First-principles data

| Compound | Space group | Method | Remark | Result |
|---|---|---|---|---|
| Lu2Mo3O12 | P-42_1m, #113 | r²SCAN | - | lutetium electric field gradient (Vzz) -13.0 ×10²¹ V/m²; asymmetry parameter of the electric field gradient at Lu 0.07; size of the Lu NMR quadrupolar coupling CQ 1094 MHz; highest Lu NQR frequency 234 MHz |
| LaMg3Ag2 | P6/mmm, #191 | r²SCAN | - | avg. Bader charge (La) 1.35 e; avg. Bader charge (Mg) 1.22 e; avg. Bader charge (Ag) -2.50 e |
| Ca3CuGa3Si2 | P-62m | r²SCAN | - | bare Drude plasma energy 3.23 eV; lowest bare plasma energy over all polarisations 3.13 eV; lowest plasmon energy 13.92 eV; fraction of incident sunlight absorbed by an opaque specimen 42 %; visible light transmission (VLT) through a 10 nm film 15 %; width of the hyperbolic region 0.00 eV |
| Rb2MgSiS4 | Fddd, #70 | r2SCAN+rVV10 | - | size of the Mg NMR quadrupolar coupling CQ 4.59 MHz; highest Mg NQR frequency 1.33 MHz; silicon electric field gradient (Vzz) 0.23 ×10²¹ V/m²; asymmetry parameter of the electric field gradient at Si 0.63; sulfur electric field gradient (Vzz) 10.5 ×10²¹ V/m²; asymmetry parameter of the electric field gradient at S 0.20 |
| Fe2TaTe3 | P2_1/m, #11 | r2SCAN+rVV10 | - | Ta-site μ_spin magnitude (incl. SOC) 0.39 Bohr magnetons; total ms (with SOC) 4.74 μB per formula unit |
| Co4MnS8 | C2/m, #12 | r²SCAN | - | unscreened plasma frequency 1.79 eV; Fermi velocity vF (rms) 2.22 ×10⁵ m/s; ρλ 37.7 ×10⁻¹⁶ Ω m²; smallest intraband plasma frequency 1.70 eV; largest intraband plasma frequency 1.91 eV; product of resistivity and electron mean free path along the most favourable axis 33.5 ×10⁻¹⁶ Ω m² |
| Cr7Mn | R-3m, #166 | r²SCAN | - | nearest-neighbour Cr–Cr distance 2.56 Å; minimum chromium–manganese bond distance d_min 2.58 Å |
| Aurivillius-phase Bi2NbO5F | Pca2_1, #29 | r²SCAN | - | me* (DOS) 1.5 m₀; effective conduction band density of states (300 K) 4.8e+19 cm⁻³; energy separation to the next conduction band 0.00 eV; hole eff. mass 2.8 m₀; hole density-of-states effective mass 3.4 m₀; effective density of states in the valence band at 300 K 1.6e+20 cm⁻³ |
| ZnIn2Te4 | P-42m, #111 | r2SCAN+rVV10 shifted to the HSE06 gap | - | n∞ 2.94; high-frequency relative permittivity 8.64; 589 nm refractive index 3.46; long-wavelength refractive-index anisotropy 0.064; birefringence (λ = 589 nm) 0.196; lowest photon energy with direct absorption coefficient α_dir ≥ 1 μm⁻¹ 1.59 eV |
| CoNb2O6 | C2/m, #12 | HSE06 | - | calculated minimum direct band gap 2.78 eV |
| C18H15IO | P21 | r2SCAN+rVV10 | - | volume 10.1 A^3/atom |
| HfF4 | I4_1/amd, #141 | HSE06 | - | calculated electronic band gap 9.06 eV |
| Rb2SnBr5Cl | I4mm, #107 | HSE06 | - | calculated minimum direct band gap 2.35 eV; calculated band gap in the presence of spin-orbit coupling 2.27 eV; calculated spin-orbit-corrected direct band-gap energy 2.27 eV |
| Na2YbWO4(PO4) | Ibca | r²SCAN | - | me* (DOS) 27 m₀; effective conduction band density of states (300 K) 3.5e+21 cm⁻³; spacing of the two lowest conduction bands in the spin channel of the CBM 0.00 eV; energy offset to the CBM of the other spin channel 3.89 eV; hole eff. mass 37 m₀; hole density-of-states effective mass 14 m₀ |
| Rb2KPuF6 | P2_1/c, #14 | r2SCAN shifted to the HSE06 gap | - | lowest photon energy with direct absorption coefficient α_dir ≥ 1 μm⁻¹ 5.94 eV; calculated excess of the optical onset over the energy gap 2.31 eV; lowest photon energy with direct absorption coefficient α_dir ≥ 10 μm⁻¹ 6.17 eV; α at 589 nm (direct transitions only) 0.00 per μm; ideal solar cell efficiency η (thickness L = 0.5 μm, direct absorption) 0.0 % |
| SrGa2 | P6/mmm, #191 | r²SCAN | - | position of the reflectivity dip 500 nm; dip reflectivity R_dip 27 % |
| SmCo2In | Pmma, #51 | r²SCAN | - | Sm 5d orbital occupancy per atom 2.4; occupied Sm 5d band centre relative to EF -2.36 eV; Co 3d orbital occupancy per atom 7.7; occupied Co 3d band centre relative to EF -2.74 eV; In 5s orbital occupancy per atom 1.2; occupied In 5s band centre relative to EF -6.05 eV |
| C11H8Cl2N2OZn | C2/c, #15 | r2SCAN+rVV10 | - | electron effective mass in a direction tilted 21 degrees from the perpendicular to the ab plane 3.7 m₀; electron m* at 17° relative to [10−1] 8.9 m₀; electron effective mass along b 9.1 m₀ |
| Cs2LiPbBr5 | Cmc2_1, #36 | r2SCAN+rVV10 | - | heat of formation -1.65 eV atom⁻¹ |
| Er3CoSi3 | C2/m, #12 | r²SCAN | - | elastic stiffness constant C46 4.1 GPa |
| BaMg2Ag | Cmcm, #63 | r²SCAN | - | imaginary part of the interband dielectric function at 0.5 eV 64; imaginary part of the interband dielectric function at 0.75 eV 44; imaginary part of the interband dielectric function at 1 eV 30; imaginary part of the interband dielectric function at 1.25 eV 21; imaginary part of the interband dielectric function at 1.5 eV 15; imaginary part of the interband dielectric function at 2 eV 16 |
| W2Ru6B | Fm-3m, #225 | r²SCAN | - | minimum ruthenium–boron bond distance d_min 2.02 Å; minimum tungsten–ruthenium bond distance d_min 2.77 Å |
| Bi2CuTaO6 | P21/c | r2SCAN shifted to the HSE06 gap | - | lowest photon energy with direct absorption coefficient α_dir ≥ 1 μm⁻¹ 3.06 eV; calculated excess of the optical onset over the energy gap 0.35 eV; lowest photon energy with direct absorption coefficient α_dir ≥ 10 μm⁻¹ 3.43 eV; α at 589 nm (direct transitions only) 0.00 per μm; ideal solar cell efficiency η (thickness L = 0.5 μm, direct absorption) 3.8 % |
| Sr3Ni4Zn4 | I-43m, #217 | r²SCAN | metallic, and in good metals electrons carry most of the heat | bulk modulus divided by modulus of rigidity 2.23; longitudinal wave velocity 4.28 km s⁻¹; speed of sound (transverse waves) 2.27 km s⁻¹; average sound speed v_avg 2.54 km s⁻¹; Debye characteristic temperature 281 K; minimum lattice thermal conductivity 0.68 W/m-K |
| SrCu2Zn | Pmmn, #59 | r²SCAN | - | imaginary part of the interband dielectric function at 3 eV 4.4; imaginary part of the interband dielectric function at 5 eV 4.4 |
| SrCu2Ge | P6_3/mmc, #194 | r²SCAN | - | avg. Bader charge (Sr) 1.36 e; avg. Bader charge (Cu) -0.34 e; avg. Bader charge (Ge) -0.67 e |
| AgHg3Cl8 | P-1, #2 | r2SCAN+rVV10 | - | avg. Bader charge (Ag) 0.85 e; avg. Bader charge (Hg) 0.92 e; avg. Bader charge (Cl) -0.45 e |
| C14H12F12I2N2 | P-1 | r2SCAN+rVV10 | - | avg. Bader charge (C) 0.69 e; avg. Bader charge (H) 0.04 e; avg. Bader charge (N) -1.34 e; avg. Bader charge (I) 0.24 e; avg. Bader charge (F) -0.67 e |
| CrCoRu2 | P4/mmm | r²SCAN | - | Cr 3d orbital occupancy per atom 5.0; occupied Cr 3d band centre relative to EF -2.35 eV; Co 3d orbital occupancy per atom 7.7; occupied Co 3d band centre relative to EF -2.61 eV; Ru 4d orbital occupancy per atom 7.3; occupied Ru 4d band centre relative to EF -3.09 eV |
| Sr3Zn | Pnma, #62 | r²SCAN | - | volume 43.5 A^3/atom |
| ZnAlAsSe | R3m, #160 | r²SCAN | - | Zn 3d orbital occupancy per atom 10; Zn 3d-band center vs. VBM (occupied states) -6.63 eV; Al 3p orbital occupancy per atom 1.7; As 4s orbital occupancy per atom 1.5; As 4s-band center vs. VBM (occupied states) -10.52 eV; As 4p orbital occupancy per atom 4.1 |
| K2VPN4 | I-4 | r²SCAN | - | volume 14.5 A^3/atom |